| Crystal | Symmetry | Method | Remark | Formation energy [eV/atom] | experiment |
|---|---|---|---|---|---|
| Li₃InAs₂Mo₂O₁₄ | P1̄ | PBE | - | -1.8 | - |
| PdS | P6₃mc | PBE | - | -0.1 | PdS (P42/m): formation enthalpy = -18 kcal/mol (298 K) |
| Hg₄S₂SeTe | R3m | PET-OMAD-S (machine-learned potential) | - | -0.2 | - |
| Cd₂Ni₉Y | P6₃/mmc | PBE | - | -0.2 | - |
| Ga₂PI | P3m1 | PBE | doubtful: it includes the strain energy of another functional's geometry | -0.2 | - |
| Bi₂La | Cmce | PBEsol | - | -0.8 | - |
| Pb₂NI | R3̄m | SevenNet-0 (machine-learned potential) | - | 0.1 | - |
| ordered ReS₁.₅Se₀.₅ | P3̄m1 | optB88-vdW | doubtful: it includes the strain energy of another functional's geometry | -0.4 | - |